Computed values

Calculations on a (100) slab of orthorhombic CoFe in Cmmm (slab thickness = 8.5 Å) with r2SCAN yield a density of states within about 0.2 eV of the Fermi level of 0.510 states/eV per atom, a spin polarisation near the Fermi level of -54.23 % and a largest spin moment on one atom of 3.196 μB. Calculations on a (110) slab of orthorhombic B$_4$OsRu in Pmm2 (slab thickness = 7.3 Å) with PBEsol yield a density of states within about 0.2 eV of the Fermi level of 0.299 states/eV per atom.